Calculated properties

DD-PBE0 on r2SCAN+rVV10 geometries run on CaTiO3 (perovskite, 8 f.u. cell, 1 Y in place of Ca, 1 Al in place of Ti), one quasi-random cell, stress-free, space group P1 (remark: not checked against measurements) finished: calculated band gap = 4.0 eV
PBEsol run on Ga/Ta co-doped orthorhombic Pbcn HfO2 with 12.5% Ga and 12.5% Ta on the cation sites, stress-free, one quasi-random Hf24Ga4Ta4O64 cell (remark: not checked against measurements) finished: calculated band gap (counting any defect levels) = 3.7 eV
r2SCAN+rVV10 run on (101) head-to-tail 90° domain wall in ferroelectric orthorhombic HfO2 (Pca21), a twin that exchanges a and c, by the operation (c,b,a) (remark: not checked against measurements) finished: calculated band gap (of a single domain, on the supercell's k-mesh) = 4.9 eV, calculated band gap (with the walls, on the supercell's k-mesh) = 4.8 eV, valence band edge relative to a single domain's = 0.03 eV, conduction band edge relative to a single domain's = -0.09 eV, size of the potential step across the wall = 0.18 eV
HSE06 run on polar orthorhombic (Pca21) Hf0.5Zr0.5O2 with Gd on 6.25% of the cation sites and Ta on 6.25% of the cation sites, stress-free, one quasi-random Hf14Zr14Gd2Ta2O64 cell (remark: not checked against measurements; 4f levels left out) finished: calculated band gap (counting any defect levels) = 5.4 eV
r2SCAN+rVV10 run on vacancy-compensated Dy-doped ZrO2 in the antipolar Pbca structure, 12.5% Dy on cation sites, 3.12% V_O on O sites, stress-free, one quasi-random Zr28Dy4O62 cell (remark: not checked against measurements; 4f levels left out) finished: calculated band gap (counting any defect levels) = 4.1 eV
HSE06 on r2SCAN+rVV10 geometries run on vacancy-compensated Sb-doped Hf0.5Zr0.5O2 in the antipolar Pbca structure, 12.5% Sb on cation sites, 3.12% V_O on O sites, stress-free, one quasi-random Hf14Zr14Sb4O62 cell (remark: not checked against measurements) finished: calculated band gap (counting any defect levels) = 3.2 eV
DD-PBE0 on r2SCAN+rVV10 geometries run on CaTiO3 in its perovskite form, (001) film at -3% biaxial strain, space group Pm (remark: not checked against measurements) finished: calculated band gap = 4.3 eV
r2SCAN run on tetragonal (P42/nmc) phase of ZrO2 doped with Lu on 12.5% of cation sites, with 3.12% of the O sites vacant for charge compensation, stress-free, one quasi-random Zr28Lu4O62 cell (remark: not checked against measurements) finished: calculated band gap (counting any defect levels) = 4.3 eV